C15 ZrV2 in Fd-3m, -1.2% biaxial strain in the (001) plane | DFT (PBEsol) | DOS within ~0.2 eV of E_F 1.846 states/eV per atom | energy difference ΔE with respect to the unstrained lattice 1.433 meV atom⁻¹ | mean in-plane stress (negative in compression) -1.095 GPa